rutile TiO2 supercell (16 formula units) containing 2 interstitial H plus 1 Mg substituting for Ti, most favorable arrangement found, cell and ions relaxed, space group P-1, axes referred to ideal rutile, a ≤ b by PBEsol on r2SCAN+rVV10 geometries (remark: not checked against measurements; the rutile cell can't hold a distortion that may lower it) => site-averaged aa component of the O Born effective charge tensor -2.83 e, average Z*bb(O) -2.90 e, average Born effective charge of O along the c axis -3.51 e, site-averaged aa component of the H Born effective charge tensor 0.72 e, average Z*bb(H) 0.61 e, average Born effective charge of H along the c axis 0.48 e
bare (111)-oriented iridium surface, C atom (in CH3; bonded to 3 H, and to 2 Ir of the surface) of reacted BMe3 (split into C2H6B (on Ir) and CH3 (on Ir)), 0.98 nm⁻² coverage by PBEsol ΔSCF on r2SCAN+rVV10 geometries (remark: its lab check passed, but had no case like this; other products may be lower) => C 1s binding energy (referenced to the Fermi level, calibrated to one measured line) 284.10 eV
amorphous In-Ga oxide (In:Ga = 1:2), O atom (bonded to 3 Ga at 1.82 to 1.96 Å), defect-free, quenched sample 2 by r2SCAN with semicore states (remark: such values missed their lab check; a learned potential made the glass) => oxygen-17 quadrupolar coupling C_Q 6.28 MHz
the gas-phase reaction [BeBr2]2 → 2 BeBr2 by ωB97M(2)//PBE0-D3(BJ) (remark: not checked against measurements) => ΔH_diss at 298 K 97.2 kJ/mol
bare Si(100), with buckled dimers (p(2×2)) versus dried amorphous SiO2, with strained, exposed Si and 1.4 free OH per nm², initial uptake of BCl3 with no inhibitor, precursor at 10 Pa by transition-state theory on rev-vdW-DF2//r2SCAN+rVV10 (no better than guessing on published processes) (remark: this method missed its lab check on sticking probabilities; first steps on ideal surfaces, not a film's selectivity; one patch of a glass that a learned potential made; the limits are for a further step that takes 1 s or no time; the slab has a lower form; this approach missed its lab check on selectivity; uptake on bare Si may be too high) => lower bound on log10 S at 400 °C (S being the uptake rate on bare Si divided by that on dried SiO2) 1.6, lower bound on log10 S at 500 °C (S being the uptake rate on bare Si divided by that on dried SiO2) -0.2, lower bound on log10 S at 600 °C (S being the uptake rate on bare Si divided by that on dried SiO2) -1.6, upper limit of log10 S at 400 °C (S = uptake rate on bare Si divided by that on dried SiO2) 4.2, upper limit of log10 S at 500 °C (S = uptake rate on bare Si divided by that on dried SiO2) 6.5, upper limit of log10 S at 600 °C (S = uptake rate on bare Si divided by that on dried SiO2) 7.6
gaseous RhF4, partial pressure 10 Pa in 100 Pa of N2 by unimolecular rate theory on ωB97M-V//PBE0-D3(BJ) (remark: this method missed its lab check on main-group rates; unsure, as CCSD(T) disagrees) => log10 of the upper limit to the total single-step unimolecular decomposition rate in s⁻¹ at 100 °C -19.4, log10 of the upper limit to the total single-step unimolecular decomposition rate in s⁻¹ at 200 °C -12.5, log10 of the upper limit to the total single-step unimolecular decomposition rate in s⁻¹ at 300 °C -8.1, log10 of the upper limit to the total single-step unimolecular decomposition rate in s⁻¹ at 400 °C -5.1, T(k_tot,upper = 0.01 s⁻¹) for one-step unimolecular decomposition 550 °C
silicon-rich hydrogenated amorphous silicon nitride (SiN:H) with 13% H (modelled as Si52N56H16), reaction Si-N + HF → Si-F + H-N of one molecule with one Si-N bond, at one 1.79 Å bond picked for a low product, with the attacked Si bonded to 3 N and 1 Si, and the leaving N to 3 Si at angles of 111° and 128° to the bond by PBE0-D3(BJ) on r2SCAN+rVV10 geometries (remark: the glass is a bond-switching model) => calculated band gap Eg at Γ of the pristine host (no molecule present) 4.08 eV, calculated zone-center band gap of the supercell with the intact molecule next to the reaction site 4.08 eV, calculated Γ-point electronic gap of the cell in the reaction's final state 3.97 eV
monoclinic indium gallium zinc oxide (P2/m, #10), In vacancy (V_In), ordered-cation cell, In site, coordination number 6 (O), d_avg = 2.19 Å, M = 1 μB (q = -2), M = 0 μB (q = -3) by HSE06 (remark: such energies were too low in their lab check) => vertical photoluminescence energy for electron capture at charge -2 0.33 eV, E_opt (vertical), electron photoionization to the conduction band from charge -3 2.45 eV, Eem for hole capture at q = -3 (vertical, if radiative) 0.57 eV, vertical absorption energy for exciting a valence band electron to the defect at charge -2 2.69 eV
BaPt2Ga2 (P21/c), r2SCAN structure, axes b < c < a by r2SCAN + Boltzmann transport with a constant mean free path (remark: this method missed its lab check; a component's sign depends on the scattering that is assumed; the bands' parts of the mean Hall coefficient nearly cancel, so unequal scattering could change even its sign; so anisotropic that a polycrystal's value can lie far from the mean) => ordinary Hall coefficient R0 in the weak-field limit at 295 K, averaged over directions (negative for electron-like carriers) 5.12 ×10⁻¹⁰ m³/C
gaseous S2F10, name: disulfur decafluoride by ωB97M-V//ωB97X-D3(BJ) => ΔE for cation relaxation from the neutral equilibrium structure -1.94 eV, anion relaxation energy (E_relaxed − E_neutral geometry) -1.76 eV
AlN(0001) with a mixed 3:1 NH2:NH3 termination, one group on every top Al atom, reaction N-H* + Ru(EtCp)(dmpd) → N-Ru(EtCp)* + Hdmpd (Ru(EtCp)(dmpd) = (2,4-dimethylpentadienyl)(ethylcyclopentadienyl)ruthenium), 1.00 nm² supercell by r2SCAN+rVV10 (remark: this method missed its lab check on barriers; a higher saddle may lie on the way; crowded by its periodic images; the polar slab has an unscreened field) => activation energy Ea referenced to the adsorbed state 2.74 eV, ΔE‡ relative to the separated reactants 1.94 eV
a-Al2O3 with an OH site density of 7.2 sites/nm², full inhibitor layer of 1,2-ethanedithiol (bound by ethanedithiol + OH* → C2H5S2* + H2O), lateral cell area 1.11 nm², 2.7 molecules per square nanometre by rev-vdW-DF2//r2SCAN+rVV10 (remark: r2SCAN+rVV10 missed its lab check on layers' densities and losses; one patch of a glass that a learned potential made; the full layer is unfavourable at 200 °C and 100 Pa; the slab has a lower form) => layer-averaged reaction energy per molecule -0.12 eV, re-adsorption reaction energy of the least strongly bound molecule 0.12 eV
lone gallium adatom on suspended monolayer graphene with a subnanometre one-ring pore (six C atoms removed) whose 6 edge atoms are each capped by one hydrogen atom, at its landing site by r2SCAN+rVV10 => Bader charge on the Ga atom 0.47 e, Hirshfeld atomic spin moment, Ga 0.24 Bohr magnetons, total spin moment M_tot 1 Bohr magnetons, minimum Ga–C distance 2.48 angstrom
near-interface Si dangling bond with three Si back-bonds at Al2O3/Si(001), 0.9 Å into the Si from interface 1, the upper (001) face of Si against Al2O3, total charge 0, reaction: Si• + NH3 → Si-NH2 + H by r2SCAN (remark: one path at one site in one model; the bonds that change differ from those named; the released atom ends up bonded, not free; not checked against measurements) => Ea,fwd 1.73 eV
an isolated pair of neutral Sb and Te atoms, lowest electronic state found by scalar-relativistic r2SCAN => HOMO energy at 0.35 Å -1.92 eV, HOMO energy at 0.4 Å -1.27 eV, HOMO energy at 0.45 Å -3.29 eV, HOMO energy at 0.5 Å -4.72 eV, HOMO energy at 0.6 Å -4.89 eV, HOMO energy at 0.7 Å -4.23 eV
a-Al2O3/a-InGa3Zn2O8 stack, O atom (bonded to 1 H at 0.98 Å and 2 Al at 1.78 to 1.87 Å; bonded to the added H; 2.4 Å into the amorphous Al2O3 from the interface) at an O vacancy with added 2 H (charge +4; 1.1 Å into the amorphous Al2O3 from the interface) in a stack by r2SCAN ΔSCF on HSE06 geometries (remark: atoms' shifts narrowly missed their lab check; one small model of the interface; includes a wider rearrangement of the stack; atoms move off their sites; the passivant doesn't stay bonded at the defect; includes this model's interface dipole) => oxygen 1s binding energy minus its average over the interior of the amorphous InGa3Zn2O8 lacking the defect 3.59 eV